compound, case, method, result
first-order saddle point along the gas-phase silylation pathway from SiBr4 + SiH2Cl2 to SiHCl2SiBr3 + HBr, singlet-state reaction, ωB97X-D3(BJ), r(Si–Br) for the bond being broken 2.70 Å; breaking-bond Si-Br MBO 0.56; r(H–Si) for the bond being broken 1.78 Å; breaking-bond H-Si MBO 0.29; d(Si–Si) of the forming bond 2.62 Å; Si-Si Mayer bond order (forming bond) 0.49
gas-phase reaction SiHBr3 + H2 → SiH2Br2 + HBr, -, ωB97X-D3(BJ), length of the reacting Si–Br bond in the first reactant 2.19 Å; Mayer bond order (MBO) of the reactive Si–Br bond in the first reactant 1.22; first reactant's Hirshfeld charge on silicon 0.28 e; length of the reacting H–H bond in the second reactant 0.76 Å; MBO of the reacting H–H bond in reactant 2 1.00
pre-reaction complex of the gas-phase protolysis SiBr(OH)3 + H2O → Si(OH)4 + HBr, multiplicity = 1, ωB97X-D3(BJ), length of the Si–Br bond that is cleaved in the reaction 2.23 Å; Mayer bond index of the Si-Br bond that the reaction cleaves 1.09; length of the H–O bond that is cleaved in the reaction 0.97 Å; Mayer bond index of the H-O bond that the reaction cleaves 0.98; d(Si–O) for the bond formed by the reaction 3.25 Å; Mayer bond order of the Si–O bond formed in the reaction 0.07